First-principles data

amorphous indium gallium oxide with an atomic In:Ga ratio of 1:5, O atom (bonded to 3 Ga; 2.55 Å from the defect) at an O vacancy holding one H (charge +1; as H on metal; the missing O was bonded to 3 Ga; nearest metals Ga at 2.0 Å, Ga at 2.1 Å, Ga at 2.2 Å, In at 3.5 Å and In at 3.7 Å) by LAK on r2SCAN geometries (remark: such values missed their lab check; a learned potential made the glass) -> ¹⁷O quadrupolar coupling constant C_Q 4.38 MHz
amorphous In-Zn oxide (In:Zn = 5:1), O atom (bonded to 3 In and 1 Zn at 2.04 to 2.22 Å), defect-free, quenched sample 5 by r2SCAN with semicore states (remark: such values missed their lab check; a learned potential made the glass; the sign means little, as η is near 1) -> ¹⁷O quadrupolar coupling constant C_Q 2.29 MHz
amorphous indium zinc oxide with an atomic In:Zn ratio of 1:2, O atom (neighbours Zn at 1.94 Å (which has 5 O), In at 2.08 Å (6 O), In at 2.08 Å (5 O); 3.18 Å from the defect) at an O vacancy holding one H (charge -1; as H on metal; the missing O was bonded to 3 Zn; nearest metals Zn at 1.7 Å, Zn at 1.7 Å, Zn at 2.8 Å, Zn at 3.1 Å and In at 3.1 Å) by LAK on r2SCAN geometries (remark: such values missed their lab check; a learned potential made the glass; it may ionize in a larger cell; metals trap two of the electrons, and in HSE06 such forms are almost never as stable as charge +1; includes a lasting rearrangement of the glass) -> ¹⁷O quadrupolar coupling constant C_Q 4.22 MHz, η (EFG) 0.40
amorphous indium zinc oxide with an atomic In:Zn ratio of 2:1, O atom (bonded to 1 In and 3 Zn; 3.06 Å from the defect) at an O vacancy holding one H (charge +1; as H on metal; the missing O was bonded to 1 In and 2 Zn; nearest metals Zn at 1.9 Å, In at 1.9 Å, Zn at 2.4 Å, In at 3.4 Å and In at 3.5 Å) by HSE06 on r2SCAN geometries (remark: such values missed their lab check; a learned potential made the glass) -> ¹⁷O quadrupolar coupling constant C_Q 1.70 MHz
amorphous indium zinc oxide with an atomic In:Zn ratio of 1:5, O atom (bonded to 1 In and 3 Zn; 2.93 Å from the defect) at interstitial H (charge -1; as H on metal; nearest metals Zn at 1.6 Å, In at 1.9 Å, Zn at 2.2 Å, Zn at 3.1 Å and In at 3.2 Å) by LAK on r2SCAN geometries (remark: such values missed their lab check; a learned potential made the glass; usually not the lowest form at this charge; includes a lasting rearrangement of the glass) -> ¹⁷O quadrupolar coupling constant C_Q 2.95 MHz
amorphous indium zinc oxide with an atomic In:Zn ratio of 1:1, O atom (of a hydroxyl; neighbours Zn at 2.00 Å (which has 4 O), In at 2.20 Å (5 O), In at 2.22 Å (5 O); H at 1.009 Å; 1.01 Å from the defect) at an O vacancy holding two H (charge +2; as one H on metal and a hydroxyl; the missing O was bonded to 2 In and 2 Zn; nearest metals Zn at 1.9 Å, In at 2.1 Å, Zn at 2.6 Å, In at 3.0 Å and In at 3.6 Å) by HSE06 on r2SCAN geometries (remark: such values missed their lab check; a learned potential made the glass) -> ¹⁷O quadrupolar coupling constant C_Q -3.64 MHz, η (EFG) 0.42
amorphous In-Ga oxide (In:Ga = 2:1), O atom (bonded to 3 In and 1 Ga; 3.65 Å from the defect) at interstitial H (charge +1; as a hydroxyl; nearest metals In at 2.5 Å, Ga at 2.6 Å, In at 2.6 Å, Ga at 2.8 Å and In at 2.8 Å) by DFT (r2SCAN) (remark: such values missed their lab check; a learned potential made the glass) -> ¹⁷O quadrupolar coupling constant C_Q -3.17 MHz, η (EFG) 0.34
amorphous gallium zinc oxide with an atomic Ga:Zn ratio of 1:1, O atom (bonded to 2 Ga and 1 Zn; 3.17 Å from the defect) at interstitial H (charge -1; as a hydroxyl; nearest metals Zn at 2.3 Å, Zn at 2.5 Å, Zn at 2.6 Å, Zn at 2.6 Å and Ga at 2.8 Å) by DFT (r2SCAN) (remark: such values missed their lab check; a learned potential made the glass; metals trap two of the electrons) -> ¹⁷O quadrupolar coupling constant C_Q 5.70 MHz, η (EFG) 0.47